Computed values

LAK on r²SCAN geometries run on amorphous InGaZnO4 of low density (5.53 g/cm³), In atom (with a share of the trapped electrons; neighbours O at 2.16, 2.22, 2.23 and 2.26 Å; nearest metal Zn at 2.95 Å; 2.74 Å from the defect) at interstitial H (charge -1; as a hydroxyl; nearest metals In at 2.6 Å, In at 2.7 Å, In at 2.9 Å, Ga at 3.1 Å and In at 3.3 Å) (remark: such values missed their lab check, which had only other elements; a learned potential made the glass; metals trap two of the electrons, and in HSE06 such forms are almost never as stable as charge +1) finished: quadrupole coupling C_Q of ¹¹⁵In = 149 MHz, field-gradient asymmetry η = 0.52